{"formula": "Nd3Ni6Si2", "sg": "Im-3m", "xc": "r²SCAN", "remark": "metallic, and in good metals electrons carry most of the heat", "Pugh's ratio B/G": 1.88, "v_l [km s⁻¹]": 4.95, "transverse speed of sound [km s⁻¹]": 2.76, "average sound speed v_avg [km s⁻¹]": 3.07, "Debye temperature θ_D [K]": 363, "κ_min [W/mK]": 0.92}
{"formula": "CdGe2O5", "sg": "P-1", "xc": "r²SCAN", "Pugh's ratio B/G": 2.17, "v_l [km s⁻¹]": 6.00, "transverse speed of sound [km s⁻¹]": 3.21, "average sound speed v_avg [km s⁻¹]": 3.58, "Debye temperature θ_D [K]": 476, "κ_min [W/mK]": 1.4}
{"formula": "Mn2CrTi3(PO4)6", "sg": "R3", "xc": "r2SCAN+U", "Pugh's ratio B/G": 2.17, "v_l [km s⁻¹]": 8.25, "transverse speed of sound [km s⁻¹]": 4.41, "average sound speed v_avg [km s⁻¹]": 4.92, "Debye temperature θ_D [K]": 634, "κ_min [W/mK]": 1.8}
{"formula": "Sc5Si2Te", "sg": "I4/mcm", "xc": "r²SCAN", "remark": "metallic, and in good metals electrons carry most of the heat", "Pugh's ratio B/G": 1.69, "v_l [km s⁻¹]": 6.00, "transverse speed of sound [km s⁻¹]": 3.45, "average sound speed v_avg [km s⁻¹]": 3.83, "Debye temperature θ_D [K]": 416, "κ_min [W/mK]": 0.95}
{"formula": "Sc3CuAu2Zn3", "sg": "P-62m", "xc": "r²SCAN", "remark": "metallic, and in good metals electrons carry most of the heat", "Pugh's ratio B/G": 2.95, "v_l [km s⁻¹]": 4.30, "transverse speed of sound [km s⁻¹]": 2.08, "average sound speed v_avg [km s⁻¹]": 2.34, "Debye temperature θ_D [K]": 268, "κ_min [W/mK]": 0.70}
{"formula": "PdSb3", "sg": "Im-3", "xc": "r2SCAN+rVV10", "remark": "metallic, and in good metals electrons carry most of the heat", "Pugh's ratio B/G": 2.65, "v_l [km s⁻¹]": 4.03, "transverse speed of sound [km s⁻¹]": 2.02, "average sound speed v_avg [km s⁻¹]": 2.27, "Debye temperature θ_D [K]": 226, "κ_min [W/mK]": 0.51}
{"formula": "MnInGaO4", "sg": "Imma", "xc": "r2SCAN+U", "Pugh's ratio B/G": 2.48, "v_l [km s⁻¹]": 6.66, "transverse speed of sound [km s⁻¹]": 3.41, "average sound speed v_avg [km s⁻¹]": 3.82, "Debye temperature θ_D [K]": 499, "κ_min [W/mK]": 1.4}
{"formula": "PtAu3", "sg": "R-3m", "xc": "r²SCAN", "remark": "metallic, and in good metals electrons carry most of the heat", "Pugh's ratio B/G": 5.70, "v_l [km s⁻¹]": 3.40, "transverse speed of sound [km s⁻¹]": 1.28, "average sound speed v_avg [km s⁻¹]": 1.45, "Debye temperature θ_D [K]": 169, "κ_min [W/mK]": 0.50}